First-principles data

Compound, Symmetry, System, Theory, Remark, Result
tetragonal barium calcium fluoride (BaCaF4), P4/mmm, -, WC, doubtful, hole effective mass (harmonic mean over directions) 2.490 m0
LiNbO3-type TiMnO3, -, -1.5% isotropic strain within the (0001) plane, DFT (PBE), doubtful, hole effective mass (harmonic mean over directions) 4.046 m0
Zn2SSe, P3m1, "+3% biaxial strain in the (11-20) plane, other dimensions held", r2SCAN meta-GGA, -, hole effective mass (harmonic mean over directions) 0.399 m0; mean in-plane stress (negative in compression) 4.456 GPa
Au2PbS3, Cc, -0.5% uniaxial strain along [010], PBE+D3, -, hole effective mass (harmonic mean over directions) 0.402 m0
orthorhombic strontium hafnium titanium oxide (Sr2HfTiO6), Pmm2, +3% isotropic strain within the (010) plane, DFT (PBE), doubtful, hole effective mass (harmonic mean over directions) 1.400 m0
rhombohedral scandium barium tin oxide (Sc2BaSnO6), R3, -, DFT (PBE), doubtful, hole effective mass (harmonic mean over directions) 2.357 m0
theta-Al2O3, C2/m, -, DFT (PBE), -, hole effective mass (harmonic mean over directions) 4.132 m0
rhombohedral scandium bismuth aluminum oxide (Sc2BiAlO6), R3, +6.75% shear deformation between [11-20] and [0001], DFT (PBE), -, hole effective mass (harmonic mean over directions) 2.308 m0; energy relative to the unstrained structure 11.51 meV per atom; τ 4.412 GPa